Simulation summary

A nearest-neighbor Zn_Sn–Nb_Sn pair in rutile tin dioxide (charge +1, spin 1, about C1 symmetry, nucleus: Sn with 6 O at 2.01 to 2.17 Å, 2.17 Å from the atom with the most spin, mean of 2 alike) was studied in hybrid DFT (HSE06) (remark: the isotropic part lacks core polarization), where its tin-119 hyperfine tensor eigenvalue with the smallest absolute value equals 65.0 MHz, its ¹¹⁹Sn HFC tensor principal value (second largest in magnitude) equals 67.3 MHz and its largest-magnitude principal value of the ¹¹⁹Sn hyperfine tensor equals 74.9 MHz.